Computed values

r²SCAN gives interstitial hydrogen near the interface between amorphous ZrO₂ and the underlying amorphous Al₂O₃ (0.3 Å into the amorphous Al2O3 from interface 2, bonded to 1 O at charge +1, bonded to 2 Zr at charge -1) (remark: one site in one model; a metastable level in HSE06; the H stays a proton, with its electrons on the stack's own atoms; the same calculation in HSE06 missed its lab check) a (0/-1) charge transition level above the a-ZrO₂ VBM of 1.13 eV.